First-principles data

amorphous gallium zinc oxide with an atomic Ga:Zn ratio of 1:2, O atom (bonded to 1 Ga and 3 Zn; 3.89 Å from the defect) at an O vacancy (charge +2; the missing O was bonded to 1 Ga and 3 Zn; nearest metals Zn at 2.5 Å, Zn at 2.7 Å, Zn at 2.8 Å, Zn at 2.9 Å and Ga at 3.0 Å) | DFT (r2SCAN) (remark: not checked against measurements; a learned potential made the glass; includes a lasting rearrangement of the glass; without the cell's charged background, about 0.2 eV higher per unit of positive charge; with the core hole its sign may differ) | initial-state O 1s binding-energy shift (relative to its element's mean in the defect-free film): 0.15 eV | initial-state O 1s binding-energy shift (relative to the same atom without the defect): -0.13 eV
[MoO2(C2HO4)2(C2O4)]²⁻ dissolved in water, distorted octahedral, singlet, ligand bound by 4 carboxyl O, protonated at carboxyl O ×2; ligand, in any protonation state: oxalate | ωB97M-V/SMD//B3LYP-D4 with no outer waters | intrinsic atomic orbital charge on Mo: 1.86 e | intrinsic atomic orbital charge on the C2O4 ligand: -1.35 e | mean intrinsic atomic orbital charge per C2HO4 ligand: -0.70 e | mean intrinsic atomic orbital charge per oxo ligand: -0.55 e | intrinsic atomic orbital charge on the most positive H: 0.433 e
zircon-type HfSiO4, La-for-Hf substitution, charge +1, spin 1, about C1 symmetry, nucleus: O with 1 Si at 1.60 Å, 1 Hf at 2.12 Å and 1 La at 2.44 Å, 2.42 Å from the atom with the most spin | hybrid DFT (HSE06) (remark: the defect's images may have set the spin's place) | net p spin on the atom (in its PAW sphere): 0.076 electrons
Σ3 (111)[1-10] symmetric tilt CSL boundary in CsCl-type RuAl with Al substituted by Sn, most compressed Al substitutional site, solute coverage 1/0.62 nm⁻² | DFT (r2SCAN) (remark: not checked against measurements) | segregation energy from a substitutional site in bulk RuAl (negative if bound): 0.12 eV
amorphous SiOCN with 11% H (modelled as Si40O40N18C10H14), reaction Si-O + H2S → Si-SH + H-O of one molecule with one Si-O bond, at one 1.63 Å bond picked for a low transition state, with the attacked Si bonded to 4 O, and the leaving O to 2 Si at an angle of 156° to the bond | rev-vdW-DF2 on r²SCAN+rVV10 geometries (remark: not checked against measurements; the glass is a bond-switching model) | energy of the molecule beside the bond before it reacts (relative to the free gas and the empty glass): -0.56 eV
one Se atom on free-standing monolayer h-BN with a 21.8° tilt grain boundary of pentagons and heptagons containing B–B bonds, inequivalent top and bottom sides of the relaxed defect, top assigned to one of them by convention | RPBE-D3(0) on r²SCAN+rVV10 geometries (remark: r2SCAN+rVV10 missed the one such barrier measured; bonds of the sheet break open; the atom probably desorbs more easily than it passes; partly strain, at r2SCAN+rVV10's lattice constant) | barrier to pass through the sheet from where it lands (from above): 5.40 eV | barrier to pass through the sheet from where it lands (from below): 4.26 eV
2H-MoS2 in P63/mmc, O on S's site next to interstitial H, 2H polytype, at the measured lattice, charge 0, Cs symmetry, atom: the defect's O, with 1 H and 3 Mo as neighbours | DFT (r2SCAN) | on-site force constant (stiffest axis, with all other atoms held): 53.4 eV/Å² | on-site force constant (middle axis, with all other atoms held): 12.3 eV/Å² | on-site force constant (softest axis, with all other atoms held): 8.57 eV/Å²
amorphous phase of In-Ga-Zn-O with 1:4:1 cation stoichiometry, O atom (bonded to 2 Ga and 1 Zn; 3.20 Å from the defect) at an O vacancy holding one H (charge +1; as H on metal; the missing O was bonded to 1 In, 2 Ga and 1 Zn; nearest metals Ga at 1.8 Å, Zn at 2.1 Å, Ga at 2.3 Å, In at 2.4 Å and Ga at 3.5 Å) | DFT (r2SCAN) (remark: not checked against measurements; a learned potential made the glass; without the cell's charged background, about 0.2 eV higher per unit of positive charge; with the core hole its sign may differ) | initial-state O 1s binding-energy shift (relative to its element's mean in the defect-free film): -0.43 eV | initial-state O 1s binding-energy shift (relative to the same atom without the defect): 0.09 eV
O_i near a-Al2O3 on β-Ga2O3(-201), 0.7 Å into the β-Ga2O3 from interface 1, bonded to 3 Ga at charge +1, bonded to 3 Ga at charge -2 | hybrid DFT (HSE06) (remark: one site in one model; the defect moves or rebonds away from this site; not converged with the cell's size; its depth differs with its charge; this method missed its lab check) | transition level above valence band of β-Ga2O3 (0/-2): 3.32 eV | transition level below conduction band of β-Ga2O3 (0/-2): 0.87 eV | transition level above valence band of amorphous Al2O3 (0/-2): 2.63 eV | transition level below conduction band of amorphous Al2O3 (0/-2): 2.81 eV
wurtzite AlN in #186, complex of the N vacancy and a B-for-Al substitution, M_tot = 0 μ_B at q = +1, M_tot = 1 μ_B at q = 0 | hybrid DFT (HSE06) (remark: such energies were too low in their lab check) | vertical emission energy if radiative (electron capture at charge +1): 0.22 eV | vertical photoionization energy (electron release from charge 0): 1.94 eV | vertical emission energy if radiative (hole capture at charge 0): 3.66 eV | vertical photoionization energy (hole release from charge +1): 5.38 eV
α-cristobalite SiO2(101) with 4.9 NH2 per nm², etch step (*O)3SiF + HF(g) + NH3(g) → (*O)2SiF2 + *OH + NH3(g) (HF breaking the Si-O back bond, with NH3 as the proton's relay), 1.63 nm² cell | HSE06-D3(BJ)//r²SCAN+rVV10 with a ωB97M-V cluster correction (remark: r2SCAN+rVV10 missed its lab check on barriers; the surface is metastable, as it has a lower form) | activation barrier (from the adsorbed state): 0.84 eV | transition-state energy (relative to the separated reactants): -0.25 eV | reverse barrier (from an intermediate): 0.26 eV
wurtzite ZnO in P63mc, N on O's site next to Na on Zn's site, charge +2, spin 1, about C1 symmetry, nucleus: O with 4 Zn at 1.92 to 1.98 Å, 2.96 Å from the atom with the most spin | PBEsol on HSE06 geometries | isotropic ¹⁷O hyperfine coupling a: -3.67 MHz | axial ¹⁷O hyperfine coupling b (A∥ = a + 2b): -1.89 MHz | quadrupole coupling eQVzz/h of ¹⁷O: -0.77 MHz | net spin on the atom (in its Voronoi cell): 0.023 electrons
cubic SrTiO3 in #221, interstitial Au | r²SCAN with HSE06 band edges (remark: a lower state may be missing; such peaks were too low in GaN) | emission peak if radiative (hole capture at charge +1): 0.70 eV
180° (010) wall between ferroelectric domains of Pca21 orthorhombic Hf0.500Zr0.500O2, tetragonal distortion of opposite sign in the two domains, polar layers at the same height, Pbca locally, 1 random configuration, cell size 168 sites | r²SCAN on r²SCAN+rVV10 geometries (remark: not checked against measurements) | wall energy: -20 mJ/m²
CHCHCCHCHCHC adsorbed on the NiSi (010) facet terminated by nickel and silicon (b axis shortest, c axis longest) | rev-vdW-DF2 (remark: the surface itself rearranges) | net Bader charge on the adsorbate: -3.19 e | work function change on adsorption (one adsorbate per 1.16 nm²): -0.80 eV | highest harmonic wavenumber of the adsorbate: 3079 cm-1
an N dangling bond (backed by two Ga and one Al) with added F near the interface of Si3N4 on the polar faces of Al0.25Ga0.75N, 1.0 Å into the Al0.25Ga0.75N from interface 2, the N face, (000-1), of Al0.25Ga0.75N against Si3N4 | HISS (remark: one site in one model; the defect moves or rebonds away from this site; the site was built around H, so may be tight; a lower structure may be missing; the passivant doesn't stay bonded at the defect; its depth differs with its charge; not checked against measurements) | binding energy (positive if bound) relative to a free F atom (charge -1 before and after): 3.28 eV | binding energy (positive if bound) relative to a free F atom (Fermi level at mid-gap of Al0.25Ga0.75N): 3.42 eV | binding energy (positive if bound) relative to a free F atom (Fermi level at the CBM of Al0.25Ga0.75N): 5.72 eV